Q: What does r2SCAN+rVV10 give for AlTiSe3 (P21/m) (remark: the magnetic order is undecided)?
A: The maximum local magnetic moment is 0.81 μB, the Js is 0.10 T, the abs(P(EF)) is 100 % and the energy by which FM order is favored over the best competing order is 1 meV per magnetic atom.

Q: What does r2SCAN+U give for orthorhombic Ni3O4 (Cmmm)?
A: The maximum local magnetic moment is 1.66 μB, the Js is 0.00 T and the energy by which FM order is favored over the best competing order is -105 meV per magnetic atom.

Task: estimate the r2SCAN meta-GGA result for monoclinic LaVMn2 (P2/c).
Answer: maximum local magnetic moment 3.80 μB, Js 0.04 T and abs(P(EF)) 23 %

Task: estimate the r2SCAN+rVV10 result for orthorhombic CsCeCdSe3 (Cmcm).
Answer: maximum local magnetic moment 1.02 μB, Js 0.00 T and energy by which FM order is favored over the best competing order -1 meV per magnetic atom

Task: estimate the r2SCAN meta-GGA result for MoNi2Si2 (I4/mmm) (remark: the magnetic order is undecided).
Answer: maximum local magnetic moment 0.63 μB, Js 0.17 T, abs(P(EF)) 25 % and energy by which FM order is favored over the best competing order 2 meV per magnetic atom

Task: estimate the r2SCAN meta-GGA result for orthorhombic Ti4Mn4N (Pmna).
Answer: maximum local magnetic moment 2.87 μB, Js 0.07 T and abs(P(EF)) 51 %

Task: estimate the r2SCAN+rVV10 result for trigonal SnMoN (P-3).
Answer: maximum local magnetic moment 1.01 μB, Js 0.00 T and abs(P(EF)) 0.00 %

Task: estimate the r2SCAN meta-GGA result for tetragonal ZrMn4Si2 (P42/mnm).
Answer: maximum local magnetic moment 2.83 μB, Js 0.00 T, abs(P(EF)) 0.00 % and energy by which FM order is favored over the best competing order -202 meV per magnetic atom

Q: What does r2SCAN+U+rVV10 give for monoclinic V2WO7 (P21) (remark: the magnetic order is undecided)?
A: The maximum local magnetic moment is 0.91 μB, the Js is 0.22 T and the energy by which FM order is favored over the best competing order is 0.0 meV per magnetic atom.

Q: What does r2SCAN meta-GGA give for cubic V2MoIn (Fm-3m)?
A: The maximum local magnetic moment is 1.66 μB, the Js is 0.00 T and the abs(P(EF)) is 0.00 %.

Q: What does r2SCAN meta-GGA give for tetragonal Fe6CoPt2 (I4/mmm) (remark: the magnetic order is undecided)?
A: The maximum local magnetic moment is 3.10 μB, the Js is 2.08 T, the abs(P(EF)) is 65 % and the energy by which FM order is favored over the best competing order is 4 meV per magnetic atom.

Task: estimate the r2SCAN meta-GGA result for monoclinic FeGa2Ge (P21/c).
Answer: maximum local magnetic moment 0.82 μB, Js 0.00 T, abs(P(EF)) 0.00 % and energy by which FM order is favored over the best competing order -5.2 meV per magnetic atom